{"compound": "2-atom Ag nanocluster on the (101) face of α-cristobalite SiO₂ carrying 2.4 Me3SiO groups/nm² and 2.4 OH groups/nm²", "system": "putative global minimum, unreacted with the surface", "method": "GGA-PBEsol", "remark": "the same calculation in r2SCAN+rVV10 missed its lab check; an atom lies within the surface; may include a change of the surface itself; the flat form isn't level", "binding energy per atom against isolated adatoms (positive if bound) [eV]": 1.08, "energy to detach one atom as an isolated adatom [eV]": 2.15}